Relaxed structures from a DFT study of Au on Si's site next to interstitial C in Si (Fd-3m)

They can include metastable forms and reference structures, such as a clean host or a free molecule. Learned potentials proposed many of the starting structures, and made any amorphous part.

A periodic cell (AuCSi215, charge +1, net moment 2 μB), relaxed in HSE06:
217
Lattice="16.3327 0 0 0 0 16.3327 0 -16.3327 0" pbc="T T T"
Si 0.677 -15.641 0.663
Si 6.135 -15.649 0.688
Si 11.536 -15.644 0.665
Si 3.406 -12.92 0.688
Si 8.847 -12.928 0.688
Si 14.28 -12.909 0.669
Si 0.679 -10.197 0.694
Si 6.127 -10.207 0.688
Si 11.567 -10.208 0.678
Si 3.41 -7.518 0.665
Si 8.847 -7.487 0.678
Si 14.287 -7.494 0.674
Si 0.677 -4.779 0.657
Si 6.146 -4.775 0.669
Si 11.561 -4.767 0.674
Si 3.413 -2.045 0.663
Si 8.858 -2.043 0.694
Si 14.276 -2.045 0.657
Si 4.768 -14.286 2.04
Si 15.648 -14.273 2.011
Si 2.037 -11.563 2.047
Si 7.482 -11.572 2.048
Si 12.922 -11.566 2.048
Si 10.204 -8.851 2.039
Si 2.033 -6.167 1.992
Si 7.489 -6.132 2.048
Si 12.916 -6.138 2.024
Si 4.782 -3.407 2.011
Si 15.638 -3.416 2.002
Si 2.045 -0.677 2.004
Si 7.491 -0.685 2.047
Si 12.888 -0.689 1.992
Si 10.197 -14.293 2.055
Si 4.762 -8.858 2.055
Si 15.64 -8.844 2.051
Si 10.211 -3.414 2.051
Si 14.218 -15.625 3.301
Si 3.429 -4.837 3.301
Si 0.674 -2.048 3.332
Si 3.398 -15.657 3.376
Si 8.84 -15.655 3.42
Si 0.671 -12.928 3.394
Si 6.121 -12.933 3.413
Si 11.559 -12.928 3.409
Si 3.399 -10.215 3.42
Si 8.843 -10.211 3.404
Si 14.285 -10.209 3.411
Si 0.684 -7.487 3.4
Si 6.127 -7.495 3.409
Si 11.563 -7.491 3.4
Si 8.845 -4.77 3.411
Si 14.281 -4.774 3.367
Si 6.127 -2.051 3.394
Si 11.568 -2.038 3.4
Si 2.051 -3.486 4.604
Si 15.568 -0.671 4.604
Si 2.037 -14.303 4.734
Si 4.752 -0.685 4.734
Si 7.463 -14.305 4.783
Si 12.932 -14.294 4.756
Si 4.749 -11.591 4.783
Si 10.196 -11.573 4.77
Si 15.65 -11.573 4.767
Si 7.482 -8.859 4.77
Si 2.032 -8.843 4.773
Si 12.921 -8.848 4.767
Si 4.761 -6.123 4.756
Si 10.207 -6.134 4.767
Si 15.62 -6.126 4.752
Si 7.482 -3.405 4.767
Si 12.928 -3.435 4.752
Si 10.211 -0.69 4.773
Si 0.55 -15.65 5.961
Si 0.671 -4.738 6.025
Si 3.405 -2.172 5.961
Si 14.317 -2.051 6.025
Si 6.09 -15.674 6.14
Si 11.598 -15.676 6.118
Si 3.381 -12.965 6.14
Si 8.841 -12.945 6.13
Si 14.297 -12.941 6.129
Si 0.676 -10.211 6.13
Si 6.11 -10.214 6.13
Si 11.563 -10.211 6.126
Si 3.379 -7.457 6.118
Si 8.843 -7.492 6.126
Si 14.28 -7.483 6.128
Si 6.113 -4.757 6.129
Si 11.572 -4.775 6.128
Si 8.843 -2.046 6.13
Si 1.566 -1.156 6.966
Si 4.689 -14.366 7.521
Si 10.224 -14.306 7.488
Si 15.666 -14.314 7.482
Si 2.039 -11.575 7.487
Si 7.468 -11.587 7.497
Si 12.931 -11.572 7.481
Si 4.748 -8.831 7.488
Si 10.222 -8.832 7.488
Si 15.648 -8.842 7.482
Si 1.996 -6.072 7.494
Si 7.483 -6.124 7.481
Si 13.001 -6.054 7.501
Si 4.741 -3.389 7.482
Si 10.212 -3.406 7.482
Si 7.48 -0.683 7.487
Si 12.983 -0.726 7.494
Au 16.054 -3 7.568
C 2.156 -0.566 8.581
Si 14.452 -4.603 8.727
Si 8.849 -15.655 8.843
Si 6.089 -12.966 8.848
Si 11.571 -12.929 8.846
Si 3.4 -10.206 8.843
Si 8.848 -10.207 8.842
Si 14.29 -10.207 8.842
Si 0.668 -7.471 8.843
Si 6.126 -7.484 8.846
Si 11.605 -7.45 8.833
Si 8.847 -4.764 8.842
Si 11.584 -2.054 8.843
Si 14.301 -15.653 8.851
Si 0.694 -12.943 8.851
Si 3.401 -4.754 8.851
Si 6.111 -2.028 8.851
Si 3.391 -15.664 9.062
Si 0.977 -1.745 9.316
Si 7.495 -14.287 10.209
Si 12.931 -14.289 10.208
Si 4.768 -11.56 10.209
Si 10.211 -11.562 10.205
Si 15.653 -11.574 10.197
Si 2.04 -8.838 10.197
Si 7.493 -8.843 10.205
Si 12.935 -8.835 10.197
Si 4.766 -6.124 10.208
Si 10.22 -6.12 10.197
Si 15.651 -6.072 10.172
Si 7.48 -3.402 10.197
Si 12.982 -3.404 10.172
Si 10.217 -0.682 10.197
Si 2.038 -14.221 10.308
Si 4.834 -0.684 10.308
Si 2.139 -3.471 10.362
Si 15.584 -0.583 10.362
Si 14.294 -7.457 11.538
Si 11.597 -4.761 11.538
Si 11.569 -15.652 11.565
Si 6.179 -15.633 11.62
Si 3.422 -12.876 11.62
Si 8.851 -12.921 11.565
Si 14.292 -12.924 11.569
Si 0.679 -10.202 11.555
Si 6.134 -10.203 11.565
Si 11.572 -10.196 11.56
Si 3.403 -7.486 11.565
Si 8.859 -7.483 11.56
Si 0.669 -4.789 11.611
Si 6.13 -4.762 11.569
Si 14.266 -2.053 11.611
Si 8.853 -2.043 11.555
Si 0.685 -15.584 11.666
Si 3.47 -2.037 11.666
Si 4.778 -14.276 12.947
Si 10.21 -14.286 12.925
Si 7.49 -11.565 12.931
Si 12.928 -11.559 12.921
Si 2.038 -11.534 12.95
Si 4.769 -8.845 12.925
Si 10.21 -8.845 12.927
Si 15.652 -8.83 12.902
Si 2.051 -6.143 12.95
Si 7.495 -6.127 12.921
Si 12.931 -6.124 12.916
Si 10.224 -3.403 12.902
Si 7.521 -0.684 12.95
Si 12.911 -0.671 12.95
Si 15.632 -14.244 12.99
Si 4.811 -3.422 12.99
Si 15.653 -3.402 12.953
Si 2.051 -0.671 12.966
Si 3.418 -15.636 14.308
Si 8.859 -15.645 14.298
Si 14.276 -15.643 14.307
Si 0.684 -12.891 14.319
Si 6.135 -12.92 14.305
Si 11.567 -12.922 14.283
Si 3.41 -10.196 14.298
Si 8.849 -10.205 14.291
Si 14.291 -10.191 14.272
Si 0.679 -7.501 14.291
Si 6.133 -7.487 14.283
Si 11.571 -7.484 14.284
Si 3.412 -4.778 14.307
Si 8.864 -4.764 14.272
Si 14.283 -4.772 14.289
Si 0.683 -2.039 14.305
Si 6.164 -2.038 14.319
Si 11.554 -2.043 14.291
Si 12.927 -8.848 15.644
Si 10.206 -6.128 15.644
Si 15.645 -6.138 15.64
Si 2.046 -3.409 15.65
Si 12.917 -3.41 15.64
Si 15.645 -0.676 15.65
Si 2.046 -14.273 15.656
Si 7.493 -14.289 15.658
Si 12.914 -14.281 15.658
Si 4.766 -11.561 15.658
Si 10.206 -11.569 15.653
Si 15.643 -11.535 15.658
Si 2.039 -8.858 15.651
Si 7.486 -8.848 15.653
Si 4.774 -6.141 15.658
Si 7.519 -3.412 15.658
Si 4.781 -0.676 15.656
Si 10.197 -0.683 15.651

A periodic cell (AuCSi215, net moment 1 μB), relaxed in HSE06:
217
Lattice="16.3327 0 0 0 0 16.3327 0 -16.3327 0" pbc="T T T"
Si 0.68 -15.634 0.658
Si 6.139 -15.648 0.69
Si 11.535 -15.641 0.664
Si 3.407 -12.916 0.69
Si 8.848 -12.928 0.688
Si 14.281 -12.901 0.667
Si 0.68 -10.198 0.695
Si 6.127 -10.207 0.688
Si 11.568 -10.209 0.681
Si 3.414 -7.52 0.664
Si 8.846 -7.487 0.681
Si 14.287 -7.499 0.669
Si 0.68 -4.779 0.654
Si 6.154 -4.774 0.667
Si 11.556 -4.768 0.669
Si 3.421 -2.042 0.658
Si 8.857 -2.043 0.695
Si 14.276 -2.043 0.654
Si 4.771 -14.284 2.04
Si 15.649 -14.264 2.004
Si 7.483 -11.572 2.049
Si 10.204 -8.851 2.041
Si 15.643 -8.847 2.048
Si 2.037 -6.168 1.988
Si 12.912 -6.143 2.012
Si 4.791 -3.406 2.004
Si 10.208 -3.412 2.048
Si 15.64 -3.415 1.995
Si 2.051 -0.671 1.992
Si 12.887 -0.685 1.988
Si 10.197 -14.291 2.057
Si 2.039 -11.561 2.051
Si 12.923 -11.564 2.053
Si 4.764 -8.858 2.057
Si 7.491 -6.132 2.053
Si 7.494 -0.683 2.051
Si 14.222 -15.615 3.289
Si 3.439 -4.833 3.289
Si 14.274 -4.781 3.348
Si 0.682 -2.04 3.314
Si 3.399 -15.656 3.374
Si 8.843 -15.656 3.426
Si 0.672 -12.927 3.396
Si 6.123 -12.932 3.415
Si 11.561 -12.929 3.415
Si 3.399 -10.212 3.426
Si 8.843 -10.211 3.406
Si 14.286 -10.206 3.416
Si 0.682 -7.488 3.391
Si 6.126 -7.494 3.415
Si 11.564 -7.491 3.401
Si 8.849 -4.769 3.416
Si 6.128 -2.05 3.396
Si 11.567 -2.041 3.391
Si 2.055 -3.491 4.575
Si 15.564 -0.667 4.575
Si 2.034 -14.307 4.735
Si 15.622 -6.127 4.727
Si 12.928 -3.433 4.727
Si 4.748 -0.688 4.735
Si 7.463 -14.306 4.786
Si 12.935 -14.298 4.757
Si 4.749 -11.592 4.786
Si 10.197 -11.572 4.773
Si 15.651 -11.572 4.771
Si 7.483 -8.858 4.773
Si 2.031 -8.836 4.774
Si 12.926 -8.839 4.774
Si 4.757 -6.12 4.757
Si 10.216 -6.129 4.774
Si 7.483 -3.404 4.771
Si 10.219 -0.691 4.774
Si 0.549 -15.664 5.95
Si 0.62 -4.68 5.977
Si 3.391 -2.173 5.951
Si 14.375 -2.102 5.977
Si 6.085 -15.675 6.142
Si 11.625 -15.699 6.127
Si 3.38 -12.97 6.142
Si 8.846 -12.949 6.133
Si 14.301 -12.947 6.132
Si 0.675 -10.206 6.132
Si 6.106 -10.209 6.133
Si 11.566 -10.208 6.128
Si 8.847 -7.489 6.128
Si 14.283 -7.463 6.13
Si 3.356 -7.43 6.127
Si 6.108 -4.754 6.132
Si 11.592 -4.772 6.13
Si 8.849 -2.047 6.132
Si 1.539 -1.183 6.965
Si 4.671 -14.384 7.53
Si 10.237 -14.318 7.483
Si 15.669 -14.328 7.479
Si 2.038 -11.575 7.487
Si 7.466 -11.589 7.497
Si 12.934 -11.573 7.481
Si 4.738 -8.818 7.483
Si 10.23 -8.825 7.492
Si 15.649 -8.831 7.482
Si 7.482 -6.12 7.481
Si 1.953 -6.023 7.475
Si 13.034 -6.021 7.522
Si 4.727 -3.386 7.479
Si 10.224 -3.406 7.482
Au 16.071 -2.984 7.547
Si 13.032 -0.77 7.475
Si 7.48 -0.684 7.487
C 2.121 -0.601 8.58
Si 8.855 -15.658 8.841
Si 6.082 -12.973 8.845
Si 0.693 -12.95 8.848
Si 11.577 -12.934 8.845
Si 3.397 -10.2 8.841
Si 8.849 -10.206 8.84
Si 14.292 -10.202 8.84
Si 6.121 -7.478 8.845
Si 0.659 -7.446 8.841
Si 11.621 -7.434 8.828
Si 8.853 -4.763 8.84
Si 14.493 -4.562 8.765
Si 11.609 -2.063 8.841
Si 6.106 -2.029 8.848
Si 14.319 -15.681 8.854
Si 3.374 -4.736 8.855
Si 3.356 -15.699 9.063
Si 0.927 -1.796 9.328
Si 7.496 -14.288 10.205
Si 12.942 -14.303 10.197
Si 4.767 -11.559 10.205
Si 10.214 -11.564 10.201
Si 15.654 -11.575 10.192
Si 2.035 -8.824 10.188
Si 7.491 -8.841 10.201
Si 12.937 -8.83 10.198
Si 4.753 -6.113 10.197
Si 10.225 -6.118 10.198
Si 15.638 -6.068 10.193
Si 7.48 -3.401 10.192
Si 12.987 -3.417 10.192
Si 10.231 -0.688 10.187
Si 2.035 -14.228 10.308
Si 4.827 -0.688 10.308
Si 2.139 -3.451 10.394
Si 15.604 -0.583 10.393
Si 0.68 -10.197 11.548
Si 14.297 -7.461 11.549
Si 11.594 -4.758 11.549
Si 8.858 -2.043 11.548
Si 11.573 -15.654 11.562
Si 6.177 -15.635 11.613
Si 3.42 -12.878 11.613
Si 8.852 -12.921 11.562
Si 14.295 -12.929 11.564
Si 6.134 -10.203 11.562
Si 11.573 -10.196 11.556
Si 3.402 -7.482 11.562
Si 8.859 -7.482 11.556
Si 0.675 -4.793 11.625
Si 6.127 -4.76 11.564
Si 14.262 -2.047 11.624
Si 0.68 -15.574 11.685
Si 3.481 -2.042 11.685
Si 4.78 -14.275 12.943
Si 10.212 -14.287 12.92
Si 7.49 -11.565 12.929
Si 12.929 -11.562 12.915
Si 2.039 -11.531 12.943
Si 4.769 -8.843 12.92
Si 10.209 -8.846 12.924
Si 15.652 -8.835 12.906
Si 7.493 -6.126 12.915
Si 12.928 -6.127 12.923
Si 10.221 -3.403 12.906
Si 7.524 -0.684 12.943
Si 15.636 -14.232 13
Si 2.053 -6.145 12.958
Si 4.823 -3.419 13
Si 15.653 -3.402 12.958
Si 2.056 -0.666 12.97
Si 12.91 -0.669 12.957
Si 3.422 -15.633 14.31
Si 8.86 -15.645 14.293
Si 14.276 -15.636 14.31
Si 0.685 -12.88 14.322
Si 6.135 -12.92 14.303
Si 11.568 -12.921 14.28
Si 3.411 -10.195 14.293
Si 8.85 -10.205 14.291
Si 14.292 -10.195 14.269
Si 0.682 -7.505 14.294
Si 6.134 -7.487 14.28
Si 11.568 -7.487 14.286
Si 3.419 -4.779 14.31
Si 8.86 -4.763 14.269
Si 14.283 -4.772 14.292
Si 0.685 -2.037 14.306
Si 6.175 -2.038 14.322
Si 11.55 -2.04 14.294
Si 12.926 -8.854 15.641
Si 10.201 -6.129 15.641
Si 15.646 -6.14 15.64
Si 2.05 -3.409 15.649
Si 12.915 -3.409 15.64
Si 15.646 -0.672 15.649
Si 2.05 -14.266 15.653
Si 7.495 -14.288 15.656
Si 12.913 -14.276 15.66
Si 4.767 -11.56 15.656
Si 10.208 -11.569 15.652
Si 15.645 -11.53 15.66
Si 2.042 -8.861 15.652
Si 7.486 -8.847 15.652
Si 4.779 -6.142 15.66
Si 7.525 -3.411 15.66
Si 4.789 -0.673 15.653
Si 10.194 -0.68 15.652

A periodic cell (AuCSi215, net moment 1 μB), relaxed in HSE06:
217
Lattice="16.3327 0 0 0 0 16.3327 0 -16.3327 0" pbc="T T T"
Si 0.664 -15.655 0.701
Si 6.142 -15.655 0.705
Si 11.561 -15.655 0.663
Si 3.405 -12.913 0.701
Si 8.883 -12.921 0.695
Si 14.278 -12.927 0.669
Si 0.678 -10.195 0.669
Si 6.137 -10.181 0.691
Si 11.569 -10.208 0.671
Si 3.405 -7.478 0.663
Si 8.85 -7.489 0.678
Si 14.291 -7.486 0.671
Si 0.671 -4.8 0.695
Si 6.131 -4.779 0.689
Si 11.572 -4.767 0.678
Si 3.405 -2.059 0.705
Si 14.264 -2.054 0.691
Si 8.862 -2.048 0.689
Si 4.771 -14.284 2.043
Si 10.224 -14.293 2.039
Si 15.628 -14.285 2.038
Si 7.505 -11.556 2.032
Si 12.923 -11.568 2.035
Si 2.035 -11.545 2.038
Si 4.773 -8.81 2.031
Si 10.21 -8.849 2.039
Si 15.651 -8.84 2.035
Si 2.043 -6.141 2.039
Si 12.932 -6.127 2.039
Si 15.639 -3.422 2.032
Si 2.035 -0.688 2.043
Si 12.893 -0.69 2.031
Si 7.492 -6.134 2.05
Si 4.772 -3.42 2.052
Si 10.217 -3.409 2.051
Si 7.503 -0.688 2.052
Si 8.868 -15.652 3.397
Si 14.243 -15.65 3.37
Si 3.4 -15.649 3.385
Si 0.663 -12.912 3.382
Si 6.142 -12.916 3.382
Si 11.558 -12.924 3.398
Si 3.4 -10.16 3.369
Si 8.85 -10.2 3.411
Si 14.282 -10.199 3.388
Si 0.675 -7.475 3.398
Si 6.126 -7.475 3.422
Si 11.568 -7.485 3.401
Si 3.403 -4.785 3.397
Si 8.849 -4.766 3.405
Si 14.283 -4.767 3.411
Si 0.666 -2.059 3.382
Si 6.135 -2.052 3.399
Si 11.558 -2.043 3.422
Si 2.029 -14.279 4.721
Si 7.508 -14.281 4.734
Si 12.894 -14.296 4.749
Si 15.638 -11.555 4.749
Si 4.782 -11.512 4.691
Si 2.046 -8.811 4.749
Si 2.032 -3.425 4.734
Si 4.765 -0.681 4.733
Si 15.595 -0.699 4.692
Si 10.206 -11.566 4.771
Si 7.489 -8.842 4.777
Si 12.927 -8.844 4.762
Si 4.766 -6.114 4.785
Si 10.209 -6.126 4.767
Si 15.649 -6.123 4.771
Si 7.49 -3.407 4.769
Si 12.925 -3.406 4.777
Si 10.197 -0.683 4.785
Si 0.604 -15.655 6.007
Si 3.405 -12.853 6.006
Si 6.156 -15.659 6.066
Si 11.56 -15.655 6.143
Si 8.845 -12.933 6.129
Si 14.241 -12.915 6.078
Si 0.665 -10.158 6.078
Si 6.123 -10.208 6.127
Si 11.566 -10.2 6.129
Si 3.405 -7.477 6.143
Si 8.845 -7.475 6.135
Si 14.283 -7.483 6.129
Si 0.684 -4.762 6.129
Si 11.558 -4.762 6.135
Si 6.121 -4.74 6.143
Si 3.41 -2.073 6.067
Si 8.824 -2.038 6.142
Si 14.291 -2.04 6.127
Si 4.814 -14.195 7.297
Si 1.946 -0.731 7.298
Si 15.591 -14.3 7.383
Si 2.051 -11.508 7.383
Si 10.187 -14.3 7.504
Si 7.476 -11.582 7.494
Si 12.922 -11.568 7.487
Si 4.764 -8.854 7.499
Si 10.204 -8.844 7.49
Si 15.651 -8.838 7.487
Si 2.05 -6.104 7.504
Si 7.481 -6.11 7.493
Si 12.927 -6.121 7.49
Si 10.193 -3.398 7.493
Si 15.665 -3.393 7.494
Si 4.78 -3.348 7.499
Si 7.431 -0.697 7.499
Si 12.938 -0.681 7.499
Si 3.16 -15.408 8.364
Si 0.729 -12.979 8.628
Si 8.809 -15.676 8.85
Si 14.312 -15.641 8.844
Si 6.099 -12.961 8.836
Si 11.563 -12.938 8.85
Si 14.336 -10.253 8.847
Si 3.392 -10.229 8.844
Si 8.841 -10.214 8.846
Si 14.297 -4.758 8.846
Si 0.711 -2.015 8.837
Si 0.688 -7.48 8.85
Si 6.125 -7.482 8.851
Si 11.569 -7.486 8.851
Si 3.426 -4.725 8.85
Si 8.797 -4.714 8.863
Si 11.565 -2.042 8.851
Si 5.925 -1.841 8.927
C 1.964 -14.214 9.112
Au 4.346 -0.264 10.145
Si 7.386 -14.382 10.216
Si 12.938 -14.297 10.204
Si 15.746 -11.663 10.161
Si 4.748 -11.608 10.212
Si 10.18 -11.597 10.208
Si 2.047 -8.854 10.205
Si 7.483 -8.852 10.21
Si 12.952 -8.869 10.194
Si 4.769 -6.11 10.209
Si 10.188 -6.105 10.199
Si 15.68 -6.097 10.209
Si 12.935 -3.4 10.21
Si 2.133 -3.303 10.217
Si 7.384 -3.301 10.169
Si 10.194 -0.686 10.209
Si 15.691 -0.665 10.213
Si 2.546 -14.796 10.726
Si 14.333 -12.955 11.549
Si 0.705 -10.25 11.55
Si 11.568 -15.659 11.559
Si 8.793 -12.979 11.564
Si 6.117 -10.226 11.559
Si 11.572 -10.229 11.558
Si 3.41 -7.485 11.559
Si 8.852 -7.488 11.564
Si 14.312 -7.489 11.558
Si 11.571 -4.769 11.564
Si 0.729 -4.71 11.564
Si 6.134 -4.743 11.561
Si 8.826 -2.052 11.561
Si 14.309 -2.034 11.56
Si 0.694 -15.786 11.741
Si 6.043 -15.714 11.714
Si 3.535 -12.944 11.74
Si 3.465 -1.959 11.715
Si 10.198 -14.304 12.917
Si 7.483 -11.578 12.934
Si 12.955 -11.586 12.905
Si 4.766 -8.852 12.921
Si 10.22 -8.851 12.918
Si 15.669 -8.872 12.905
Si 2.054 -6.116 12.917
Si 7.492 -6.118 12.917
Si 12.934 -6.138 12.918
Si 10.201 -3.409 12.917
Si 15.661 -3.4 12.935
Si 12.935 -0.683 12.921
Si 15.67 -14.301 12.957
Si 2.051 -11.587 12.956
Si 4.795 -3.407 12.965
Si 7.49 -0.713 12.964
Si 4.853 -14.28 13.116
Si 2.029 -0.771 13.117
Si 8.851 -15.653 14.3
Si 14.29 -15.662 14.296
Si 0.686 -12.935 14.317
Si 11.574 -12.935 14.265
Si 3.413 -10.207 14.295
Si 8.857 -10.209 14.277
Si 14.295 -10.212 14.276
Si 0.686 -7.491 14.266
Si 6.132 -7.485 14.275
Si 11.574 -7.491 14.285
Si 3.403 -4.768 14.301
Si 8.853 -4.77 14.291
Si 14.292 -4.774 14.277
Si 6.143 -2.061 14.344
Si 11.569 -2.049 14.275
Si 3.403 -15.653 14.377
Si 6.196 -12.896 14.402
Si 0.645 -2.113 14.403
Si 12.924 -14.296 15.64
Si 10.221 -11.571 15.634
Si 12.935 -8.852 15.643
Si 2.046 -8.841 15.64
Si 7.494 -8.844 15.638
Si 4.775 -6.127 15.643
Si 15.654 -6.138 15.634
Si 12.927 -3.411 15.638
Si 10.21 -0.692 15.643
Si 2.034 -14.284 15.699
Si 7.531 -14.297 15.703
Si 15.647 -11.564 15.651
Si 4.769 -11.544 15.687
Si 10.214 -6.131 15.65
Si 2.048 -3.448 15.703
Si 7.506 -3.423 15.68
Si 4.778 -0.695 15.696
Si 15.626 -0.686 15.687

A periodic cell (AuCSi215, charge -1), relaxed in HSE06:
217
Lattice="16.3327 0 0 0 0 16.3327 0 -16.3327 0" pbc="T T T"
Si 0.672 -15.658 0.692
Si 6.142 -15.657 0.696
Si 11.563 -15.656 0.666
Si 3.408 -12.922 0.692
Si 8.885 -12.922 0.696
Si 14.284 -12.93 0.672
Si 0.68 -10.201 0.672
Si 6.138 -10.178 0.696
Si 11.571 -10.208 0.673
Si 3.406 -7.48 0.666
Si 8.848 -7.485 0.681
Si 14.291 -7.488 0.673
Si 0.672 -4.802 0.696
Si 6.129 -4.773 0.681
Si 11.568 -4.765 0.681
Si 3.407 -2.059 0.696
Si 14.261 -2.055 0.696
Si 8.856 -2.046 0.681
Si 4.774 -14.288 2.04
Si 10.227 -14.292 2.042
Si 15.638 -14.29 2.036
Si 2.04 -11.555 2.036
Si 7.507 -11.556 2.033
Si 12.926 -11.569 2.036
Si 4.774 -8.808 2.035
Si 10.21 -8.847 2.04
Si 15.652 -8.843 2.036
Si 2.043 -6.144 2.042
Si 7.488 -6.125 2.049
Si 12.93 -6.127 2.04
Si 4.771 -3.417 2.049
Si 10.208 -3.405 2.049
Si 15.639 -3.424 2.033
Si 2.038 -0.691 2.041
Si 7.5 -0.688 2.049
Si 12.891 -0.691 2.035
Si 3.403 -15.653 3.387
Si 8.867 -15.652 3.397
Si 14.248 -15.653 3.367
Si 0.67 -12.92 3.385
Si 6.144 -12.918 3.382
Si 11.562 -12.925 3.401
Si 3.403 -10.165 3.367
Si 8.851 -10.199 3.412
Si 14.285 -10.202 3.391
Si 0.675 -7.479 3.401
Si 6.125 -7.469 3.423
Si 11.567 -7.484 3.403
Si 3.403 -4.784 3.397
Si 8.844 -4.76 3.409
Si 14.282 -4.768 3.412
Si 0.668 -2.061 3.382
Si 6.134 -2.051 3.401
Si 11.552 -2.042 3.423
Si 2.034 -14.284 4.729
Si 7.508 -14.284 4.738
Si 12.902 -14.297 4.748
Si 15.643 -11.56 4.748
Si 4.783 -11.513 4.692
Si 2.048 -8.818 4.748
Si 2.034 -3.425 4.738
Si 4.766 -0.682 4.741
Si 15.597 -0.7 4.692
Si 10.208 -11.566 4.772
Si 7.489 -8.837 4.776
Si 12.928 -8.845 4.763
Si 4.765 -6.111 4.79
Si 10.206 -6.123 4.767
Si 15.649 -6.125 4.772
Si 7.485 -3.402 4.778
Si 12.92 -3.406 4.776
Si 10.194 -0.682 4.79
Si 0.607 -15.664 6.012
Si 3.415 -12.857 6.012
Si 6.158 -15.658 6.075
Si 11.565 -15.654 6.142
Si 8.847 -12.932 6.131
Si 14.249 -12.919 6.081
Si 0.67 -10.166 6.081
Si 6.126 -10.207 6.126
Si 11.568 -10.201 6.131
Si 3.404 -7.482 6.142
Si 8.843 -7.471 6.137
Si 14.284 -7.485 6.131
Si 0.682 -4.764 6.131
Si 11.554 -4.76 6.137
Si 3.409 -2.075 6.076
Si 14.29 -2.043 6.126
Si 6.112 -4.734 6.154
Si 8.818 -2.029 6.154
Si 4.813 -14.199 7.31
Si 1.951 -0.73 7.311
Si 15.599 -14.304 7.387
Si 2.054 -11.516 7.387
Si 10.194 -14.299 7.503
Si 7.477 -11.58 7.495
Si 12.928 -11.57 7.486
Si 4.765 -8.856 7.499
Si 10.204 -8.841 7.49
Si 15.653 -8.845 7.486
Si 2.049 -6.111 7.503
Si 7.479 -6.107 7.496
Si 12.924 -6.121 7.49
Si 10.19 -3.396 7.496
Si 15.663 -3.393 7.495
Si 4.776 -3.342 7.52
Si 7.425 -0.693 7.52
Si 12.939 -0.682 7.499
Si 3.18 -15.428 8.379
Si 0.748 -12.998 8.637
Si 14.317 -15.646 8.846
Si 6.113 -12.963 8.843
Si 14.342 -10.259 8.849
Si 3.396 -10.234 8.846
Si 8.845 -10.211 8.846
Si 14.295 -4.762 8.847
Si 0.714 -2.03 8.843
Si 8.814 -15.661 8.854
Si 11.57 -12.935 8.85
Si 0.686 -7.487 8.85
Si 6.124 -7.482 8.853
Si 11.568 -7.485 8.853
Si 3.411 -4.731 8.854
Si 8.791 -4.708 8.869
Si 11.565 -2.041 8.853
Si 5.907 -1.824 8.947
C 1.981 -14.231 9.123
Si 7.437 -14.336 10.239
Si 12.942 -14.298 10.205
Si 15.755 -11.672 10.161
Si 4.752 -11.614 10.215
Si 10.203 -11.577 10.21
Si 2.049 -8.859 10.205
Si 7.483 -8.853 10.211
Si 12.955 -8.872 10.194
Si 4.765 -6.11 10.21
Si 10.186 -6.103 10.2
Si 15.66 -6.12 10.21
Si 2.087 -3.354 10.239
Si 12.936 -3.4 10.211
Si 7.375 -3.292 10.174
Si 10.193 -0.682 10.21
Si 15.697 -0.669 10.215
Au 4.346 -0.264 10.169
Si 2.576 -14.826 10.732
Si 6.074 -15.672 11.649
Si 11.571 -15.658 11.561
Si 14.339 -12.958 11.552
Si 8.83 -12.947 11.561
Si 0.709 -10.255 11.552
Si 6.119 -10.23 11.562
Si 11.583 -10.22 11.561
Si 3.408 -7.488 11.561
Si 8.85 -7.486 11.566
Si 14.303 -7.5 11.561
Si 11.569 -4.767 11.566
Si 0.697 -4.747 11.561
Si 6.123 -4.736 11.565
Si 3.423 -1.991 11.649
Si 8.819 -2.04 11.565
Si 14.313 -2.036 11.562
Si 0.705 -15.793 11.744
Si 3.543 -12.956 11.743
Si 10.206 -14.297 12.921
Si 7.492 -11.575 12.937
Si 12.96 -11.587 12.907
Si 4.768 -8.854 12.922
Si 15.67 -8.877 12.907
Si 10.222 -8.849 12.92
Si 2.047 -6.123 12.921
Si 7.486 -6.114 12.916
Si 12.932 -6.139 12.92
Si 4.76 -3.399 12.945
Si 10.197 -3.403 12.916
Si 15.658 -3.409 12.938
Si 7.481 -0.677 12.945
Si 12.937 -0.685 12.922
Si 15.676 -14.309 12.954
Si 2.059 -11.594 12.954
Si 4.888 -14.282 13.099
Si 2.031 -0.806 13.099
Si 3.414 -15.664 14.339
Si 8.853 -15.654 14.295
Si 14.293 -15.665 14.297
Si 0.691 -12.941 14.315
Si 11.581 -12.936 14.27
Si 3.415 -10.21 14.297
Si 8.858 -10.205 14.28
Si 14.298 -10.215 14.279
Si 0.686 -7.498 14.27
Si 6.13 -7.484 14.277
Si 11.572 -7.489 14.289
Si 3.405 -4.77 14.295
Si 8.849 -4.766 14.288
Si 14.288 -4.775 14.28
Si 6.133 -2.05 14.307
Si 11.567 -2.047 14.277
Si 6.197 -12.893 14.403
Si 0.643 -2.114 14.403
Si 12.929 -14.297 15.644
Si 10.224 -11.57 15.635
Si 12.936 -8.853 15.643
Si 2.048 -8.846 15.644
Si 7.495 -8.841 15.641
Si 4.769 -6.128 15.643
Si 15.653 -6.141 15.636
Si 12.924 -3.412 15.641
Si 10.211 -0.686 15.643
Si 2.049 -14.298 15.679
Si 7.536 -14.295 15.701
Si 15.652 -11.569 15.652
Si 4.776 -11.542 15.69
Si 10.21 -6.127 15.651
Si 2.045 -3.453 15.701
Si 7.493 -3.41 15.66
Si 4.778 -0.695 15.681
Si 15.625 -0.693 15.69
